Simulation summary

Within r²SCAN, Ag1 Pt3 (space group P-6m2) is found to have a cell parameter a of 2.759 Å and a lattice constant c of 9.519 Å.
Neutral antisite Co on the Au sublattice (Co_Au) in Au1 Co1 O2 (space group P63/mmc) (32-atom cell) was studied in r²SCAN (remark: doubtful: the run may have ended in a false, metastable or unconverged electronic or spin state), where its mean radial displacement of the defect's first coordination shell (positive outward) equals -0.121 Å and its largest displacement of a host atom equals 0.121 Å.
Within HSE, a substitutional La impurity at the Sr site (La_Sr) in Ir1 Li1 O6 Sr3 (space group R-3c) (1 in 12) (remark: doubtful: the cells may differ in a second way, such as a distortion that only some of them made, so their differences needn't come from the stated change) is found to have a density of states within about 0.4 eV of the Fermi energy of 0.064 states/eV per atom and a spin polarization near E_F of -99.97 %.
Within r²SCAN, In2 N1 Ti6 (space group P4/mmm) is found to have a density of states within about 0.4 eV of the Fermi energy of 1.077 states/eV per atom.
Hf2 Mo1 N6 Nb3 (space group Amm2) was studied in r²SCAN, where its density of states within about 0.4 eV of the Fermi energy equals 0.326 states/eV per atom.
The (100) face of Ge1 Ni3 Rh4 (space group I4/mmm) (9.5 Å film) was studied in GGA-PBEsol, where its density of states within about 0.2 eV of the Fermi energy equals 1.580 states/eV per atom, its spin polarization near E_F equals -17.88 % and its highest spin magnetic moment among all atomic sites equals 0.568 μ_B.
Within HSE, the (10-10) face of Ge2 La3 Pd1 Sn3 (space group P-62m) (6.6 Å film) (remark: doubtful: it includes the strain energy of another functional's geometry) is found to have a surface energy γ of 0.67 J/m2.
The (010) surface of Cd3SeTe2 (space group Cc) (13.5 Å film) was studied in HSE, where its calculated band gap equals 1.90 eV.
The (110) surface of Hf3Cr2N5 (space group I4/mmm) (8.8 Å film) was studied in PBEsol+DMFT, where its maximum long-time d-shell magnetic moment in the paramagnetic phase equals 4.102 μ_B and its largest instantaneous d-shell magnetic moment equals 4.210 μ_B.
A neutral vacancy on the Nb sublattice (V_Nb) in Ge1 Nb1 Ti1 (space group P-62m) (27-atom cell, from the pure elements) was studied in GGA-PBEsol, where its defect formation energy equals 2.74 eV.
Au8 Mg2 Pd1 (space group C2/m) was studied in GGA-PBEsol, where its K_0 equals 149 GPa.
Within GGA-PBEsol, H6 Li1 Na2 Rh1 (space group Fm-3m) is found to have a total (electronic + ionic) dielectric constant of 10.8.
Within SOGGA, a substitutional Na impurity at the Mg site (Na_Mg) in Mg1 Mn1 O6 Sc2 (space group R-3) (1 in 4) is found to have a net spin magnetization integrated over the cell of 11 μ_B and a highest spin magnetic moment among all atomic sites of 2.644 μ_B.
The (110) face of Co4 Ga5 Rh1 (space group P4/mmm) (6.1 Å film) was studied in HSE (remark: doubtful), where its magnetization M equals 0.67 μ_B/atom.
CoTi2S4 (space group C2/m) was studied in HSE, where its density of states within about 0.2 eV of the Fermi energy equals 0.433 states/eV per atom.
Neutral antisite Se on the S sublattice (Se_S) (site 3 of 4) in S4 Se2 Ti1 Zr2 (space group Cm) (36-atom cell) was studied in HSE06+D3(BJ), where its calculated widest DOS gap near the Fermi level E_F equals 0.993 eV and its calculated HOMO-LUMO gap equals 0.993 eV.
Within r2SCAN+D3(BJ), a two-dimensional structure of Ag1 Cl3 Co1 (space group Cmc21) (1 layer) (remark: not the ground state) is found to have a heat of formation of -0.83 eV/atom.
Within r²SCAN, a slab cut parallel to the (100) plane of Au2 Pb1 Y2 (about 8 Å thick, with Cu for the outermost Au) is found to have a density of states within about 0.2 eV of the Fermi energy of 0.637 states/eV per atom.
Within r2SCAN+SOC, a substitutional Ti impurity at the Hf site (Ti_Hf) (site 3 of 3) in Hf5 In1 (space group P4/mmm) (1 in 20) is found to have a density of states within about 0.4 eV of the Fermi energy of 1.000 states/eV per atom.
A two-dimensional structure of Hf2 S4 Te2 V1 (space group C2/m) (1 layer) was studied in DFT-LDA, where its magnetization M equals 0.17 μ_B/atom.
The (10-10) face of Au2 In1 Y1 (space group P63/mmc) (12.2 Å film) was studied in GGA-PBEsol (remark: doubtful), where its density of states within about 0.2 eV of the Fermi energy equals 0.542 states/eV per atom.
Within HSE, the (11-20) face of K1 O2 Tl1 (space group R-3m) (8.6 Å film) is found to have a surface energy γ of 0.53 J/m2.
Within MACE-MPA-0 (machine-learned potential), ordered Zr0.2Ti0.8Fe (space group P4/mmm) is found to have a Hill shear modulus of 77.77 GPa, a Young's modulus E in the Hill approximation of 202.8 GPa, a c11 of 319.9 GPa, a c12 of 83.41 GPa, a c13 of 112.3 GPa and a c33 of 294.3 GPa.
Within HISS, the (100) face of La2 N3 O1 Ta1 (space group Immm) (5.9 Å film) is found to have an E_vac − E_CBM of 1.73 eV.